First-principles data

Compound; Symmetry; Case; Functional; Remark; Result
rhombohedral Na₂PtI₆; R3̄, #148; -1.5% uniaxial strain along [11-20]; HSE06+D3(BJ); -; calculated energy gap 1.63 eV
tetragonal AgGaGeSe₄; I4̄, #82; -1.2% uniaxial strain along [100]; PBEsol; without LO-TO splitting; top zone-centre optical mode 274 cm^-1